First-principles data

r2SCAN+rVV10 gives one S atom on free-standing monolayer 1H-WS2 with one S vacancy in the upper face (remark: bonds of the sheet break open; the guest pulls one of the sheet's atoms from its place; the atom probably desorbs more easily than it passes; changing places with one of the sheet's atoms may be far easier) a zero-point correction to the barrier to pass through the sheet from where it lands (from above) of 0.00 eV.

DD-r2SCAN gives P on O's site in β-Ga2O3 [C2/m] (on the O site with 3 Ga neighbours at a mean 1.91 Å, net spin 1 μB at charge +2 and 0 μB at charge +1, in a metastable form at charge +1) (remark: one charge is never the lowest (negative U); such barriers missed their lab check, and real ones can be far lower) a classical electron-capture energy barrier from the crossing of the configuration-coordinate curves, initial charge +2 of 0.44 eV and a Marcus barrier for electron capture in charge state +2 of 0.39 eV.

rev-vdW-DF2 gives SiH4 adsorbed on Ru/Si-terminated CsCl-type RuSi(110) precovered with 2.1 tmm per nm² (0.97 nm² cell, tmm: trimethylenemethane) (remark: it may split as it lands) a minimum bond length from adsorbed-species silicon to surface ruthenium of 2.42 Å, a minimum bond length from adsorbed-species hydrogen to surface ruthenium of 1.68 Å and a largest Si-H bond length inside the adsorbate of 1.86 Å.

DD-r2SCAN predicts that a complex of a Cd atom occupying a Ga lattice site and a Ga vacancy in hexagonal GaN (spin-polarized, total moment 2 μB at charge state 0 and 3 μB at charge state -1, not the lowest-energy structure but a metastable one at charge state 0) (remark: the same atoms are lower as another defect; may be a broken-symmetry spin state; the spin is unsure; the carrier changes its orbital on the way; such barriers missed their lab check, and real ones can be far lower) has a Marcus barrier for hole capture in charge state -1 of 0.32 eV.

r2SCAN on HSE06 geometries gives an Au atom occupying a Ti lattice site in antiferrodistortive SrTiO₃ (charge 0, spin 1/2, about C1 symmetry, nucleus: O with 1 Ti at 1.87 Å, 1 Au at 2.14 Å and 3 Sr at 2.54 to 2.89 Å, 2.14 Å from the atom with the most spin) (remark: this charge is never the stable one; some of the distortion may be the host's own) a ¹⁷O quadrupolar coupling constant C_Q of -5.28 MHz and an atomic spin population (Voronoi partitioning) of 0.197 electrons.

r2SCAN+rVV10 predicts that single Hf atom on freestanding 1H-WSe₂ monolayer with two adjacent Se vacancies in the top Se layer (landing site for approach from below) (remark: this method missed its lab check) has an atom height above the monolayer mid-plane of -2.41 Å.

PBEsol predicts that the perovskite compound PbTiO₃ ((111)-oriented film under -2% biaxial strain, space group P1) (remark: not checked against measurements; functionals give different space groups) has a strain energy relative to the unstrained cell of 28.8 meV per formula unit and an average in-plane normal stress (positive in tension) of -2.2 GPa.

ωB97M-V without VV10//ωB97X-D3(BJ) predicts that gaseous Ti(GeH3)(NMe2)3 (name: tris(dimethylamido)(germyl)titanium) (remark: not checked against measurements) has an average static electronic dipole polarizability of 27.8 Å^3.

harmonic transition-state theory on r2SCAN+rVV10//rev-vdW-DF2 predicts that the reaction Sc(Me-amd)Cp2* → Sc(Me-amd)(Cp)* + (Cp)* on Al/Sc-terminated Al3Sc(111) precovered with 3.4 C2H5 per nm² (2.03 nm² cell, Me-amd: N,N'-dimethylacetamidinate) (remark: the same calculation in rev-vdW-DF2 missed its lab check on clean surfaces' barriers; may be too fast, as any rise to the separated fragments isn't counted) has a log10 of the rate constant of the forward reaction in s⁻¹ at 200 °C of -0.6, a log10 of the rate constant of the forward reaction in s⁻¹ at 300 °C of 1.6 and a log10 of the rate constant of the forward reaction in s⁻¹ at 400 °C of 3.1.

PBEsol on rescaled r2SCAN geometries predicts that an unsupported Ø 0.99 nm nanowire with [110] axial orientation, made of cubic OsAl [Pm-3m] (24-atom Al₁₂Os₁₂ repeat unit, axial transport at 300 K) (remark: not checked against measurements; partly reconstructed from the ideal cut; very sensitive to the Fermi level) has a ballistic conductance G with a rigid -0.2 eV shift of the Fermi level of 2.92 G₀, a ballistic conductance G with a rigid -0.1 eV shift of the Fermi level of 1.49 G₀, a ballistic conductance G with a rigid +0.1 eV shift of the Fermi level of 2.63 G₀ and a ballistic conductance G with a rigid +0.2 eV shift of the Fermi level of 5.35 G₀.

harmonic transition-state theory on RPBE//rev-vdW-DF2 predicts that SiH₂I₂* → SiH₂I* + I* on Si-terminated IrSi(011) (b < a < c) with 7.6 Si nm⁻² preadsorbed (cell cross-section 1.57 nm^2) (remark: the surface itself rearranges; DFT didn't follow the whole path) has a 300 °C reverse rate constant per site at unit coverages, log10(k/s⁻¹) of 1.9.

HISS predicts that nitrogen vacancy near the Si₃N₄/Si(111) interface (a-Si₃N₄ side, 4.5 Å from interface 1, site with 3 Si nearest neighbors) (remark: one site in one model; the same calculation in HSE06 missed its lab check) has an E_t − E_v (+1/-1), Si of 0.13 eV.

RPBE on r2SCAN+rVV10 geometries gives a shorted capacitor of wurtzite Al0.67Sc0.33N (0001) between Mo(110) electrodes (8 cation planes thick, ordered alloy with zigzag chains of the rarer cation, bcc Mo strained to fit the film, abrupt single-domain model, with 1/3 N removed for each outermost cation at its top interface, at the top electrode) (remark: the same calculation in r2SCAN+rVV10 missed its lab check; includes any change in the interface's bonding) a change in the interfacial barrier E_C − E_F on ferroelectric switching (P away from minus toward the electrode) of -0.18 eV.

HSE06 predicts that a complex of a Sr atom occupying a Hf lattice site and Li in an interstitial position in monoclinic HfO₂ [P2₁/c] (spin state with total moment 0 μB for defect charge +1 and 1 μB for defect charge 0) (remark: one charge is never the lowest (negative U)) has a ΔQ (+1/0) of 7.72 amu^½ Å and a ΔR_max between charge states +1 and 0 of 1.50 Å.

r2SCAN gives an O atom (bonded to 4 Zn; 3.81 Å from the defect) at interstitial H (charge -1; as a hydroxyl; nearest metals Zn at 2.3 Å, Zn at 2.3 Å, Zn at 2.6 Å, In at 2.6 Å and In at 2.6 Å) in amorphous In-Zn-O with In:Zn = 1:5 (remark: such values missed their lab check; a learned potential made the glass; metals trap two of the electrons, and in HSE06 such forms are almost never as stable as charge +1; the sign means little, as η is near 1) a ¹⁷O quadrupolar coupling constant C_Q of -2.18 MHz and an EFG asymmetry parameter η of 0.92.

r2SCAN+rVV10//rev-vdW-DF2 gives atomic I adsorbed on Al-terminated θ-CuAl2(001) precovered with 6.2 C2H5 per nm² (cell cross-section 1.46 nm^2) (remark: the same calculation in rev-vdW-DF2 missed its lab check on clean surfaces; the surface itself rearranges; the layer has a lower arrangement that the search missed) an adsorption energy (negative values indicate binding) of -2.05 eV and a change in E_ads with respect to the pristine surface (positive = less strongly bound) of 0.93 eV.

HSE06 gives O vacancy with added F near the amorphous Al₂O₃/amorphous SiO₂ interface (d_int = 0.5 Å (in a-SiO₂, from interface #1)) (remark: one site in one model; not checked against measurements) a fluorine binding energy (positive when bound, relative to the free atom) for a charge-conserving reaction at q = 0 of 3.71 eV.

HISS gives a Mn atom occupying an Al lattice site in wurtzite AlN (spin state with total moment 2 μB for defect charge +2 and 3 μB for defect charge +1) (remark: such values missed their lab check) a vertical emission energy for radiative capture of an electron by the defect in charge state +2 of 4.85 eV, an optical ionization energy (vertical) for electron detrapping from charge +1 of 6.59 eV and a vertical excitation energy from the VBM to the defect level, initial charge state +2 of 1.77 eV.

harmonic transition-state theory on r2SCAN+rVV10//rev-vdW-DF2 predicts that Ta((CH₃)₃CNH₂)(NH)(ad) → Ta(NH)(ad) + (CH₃)₃CNH₂(ad) (ε-TaN(10-11) slab, N termination) (remark: the same calculation in rev-vdW-DF2 missed its lab check on barriers) has a log10 of the rate constant of the forward reaction in s⁻¹ at 200 °C of -0.2, a log10 of the rate constant of the forward reaction in s⁻¹ at 300 °C of 2.2, a log10 of the rate constant of the forward reaction in s⁻¹ at 400 °C of 3.9 and a 300 °C reverse rate constant per site at unit coverages, log10(k/s⁻¹) of 0.9.

RPBE gives Sb_1 on Ag(100) (remark: not checked against measurements) an E_ad, free-atom reference (negative for exothermic adsorption) of -2.531 eV.

PBEsol on rescaled r2SCAN geometries predicts that C trapped at a vacancy of Mo in MoN [Pnma] (remark: not checked against measurements) has a log10 of the vacancy concentration per host atom required to trap 50% of the C at 100 °C of -11.0, a log10 of the vacancy concentration per host atom required to trap 50% of the C at 400 °C of -6.0 and a log10 of the vacancy concentration per host atom required to trap 50% of the C at 800 °C of -3.6.

r2SCAN gives Ir in solid solution in orthorhombic ZrSi₂ [Cmcm] (element-rich limits at μ_i = μ_i(pure element) or where a vacancy formation energy reaches zero, other compounds neglected) (remark: this method missed its lab check; this route is in doubt) an activation energy for Zr-vacancy-mediated diffusion at equilibrium under Zr-rich conditions, referenced to the most stable site of 9.94 eV and an equilibrium activation energy Q for diffusion via Zr vacancies in the Si-rich limit, measured from its lowest-energy site of 6.77 eV.

RPBE predicts that Co substituting for Al at the Σ7 (321)[-111] symmetric tilt grain boundary in CsCl-type RuAl (A = 1.00 nm² per solute) (remark: not checked against measurements) has a Rice-Wang change in work of separation per solute atom, solute left in its as-cleaved position (negative if embrittling) of 0.24 eV.

rev-vdW-DF2 predicts that an ordered monolayer of the aminosilane C14H16F17NSi (O-H* + R-SiMe2(NMe2) → O-SiMe2R* + HNMe2, R = 1H,1H,2H,2H-perfluorodecyl) on hydroxylated wurtzite ZnO(0001), with 5.6 bridging OH per nm² (molecules packed at 2.22 per nm², 2 to a cell) (remark: this kind of calculation missed its lab check; the polar slab has an unscreened field; such tilts were far too large) has a mean polar angle of the tail axes w.r.t. the surface normal of 52 degrees.